DFT results

Formula  Functional  Remark  Reaction energy relative to isolated adsorbed species, without coadsorbate interactions [eV]
I abstraction from adsorbed SiI₂OC(CH₃)(CHC(CH₃)(O)), giving SiIOC(CH₃)(CHC(CH₃)(O))* + I*, on Co/Si-terminated CoSi(100)  RPBE//rev-vdW-DF2  not checked against measurements; an adsorbate has partly split; close to its periodic image, so may depend on the cell's size  -0.21